Calculated properties

3R-TaS2, isolated sheet, 4 layers by PBE => density of states within about 0.2 eV of the Fermi level 0.724 states/eV per atom
AlB2, thin film exposing the (10-11) face, about 12 Å thick, with Mg for the outermost Al by PBE => density of states within about 0.2 eV of the Fermi level 0.306 states/eV per atom
CSi2(110) surface (space group Imma, No. 74), 11.3 Å film by PBE => density of states within about 0.2 eV of the Fermi level 0.224 states/eV per atom
β-AlLi(110) surface (space group Fd-3m, No. 227), 8.9 Å film by PBEsol => density of states within about 0.2 eV of the Fermi level 0.308 states/eV per atom
WTa(010) surface (space group Cmmm, No. 65), 13.9 Å film by WC => density of states within about 0.2 eV of the Fermi level 0.852 states/eV per atom
IrTiO4, thin film exposing the (100) face, about 10 Å thick ({110} on the underlying tetragonal axes), with Se for the outermost O by RPBE => density of states within about 0.2 eV of the Fermi level 0.622 states/eV per atom
hcp Cu by PBE => density of states within about 0.2 eV of the Fermi level 0.325 states/eV per atom, mean Fermi velocity 9.610 10⁵ m/s
IrCoHfSi2 (space group Cmme, No. 67) by r2SCAN => density of states within about 0.2 eV of the Fermi level 0.339 states/eV per atom, spin polarisation near the Fermi level -0.55 %, largest spin moment on one atom 0.464 μB
Ga2PtFe (space group P4/mmm, No. 123) by PBE (remark: doubtful) => density of states within about 0.2 eV of the Fermi level 0.299 states/eV per atom
vacancy-ordered double perovskite WCs2Cl6 by PBE (remark: doubtful: the average over energy may be far from the value at the Fermi level itself, and can even change the other way) => density of states within about 0.2 eV of the Fermi level 1.470 states/eV per atom
Al2Ti(100) surface (space group Cmmm, No. 65), 9.8 Å film by LDA => density of states within about 0.2 eV of the Fermi level 0.685 states/eV per atom
Hf2GaSi (space group Pmn21), (100) surface, 5.6 Å film by PBE => density of states within about 0.2 eV of the Fermi level 0.739 states/eV per atom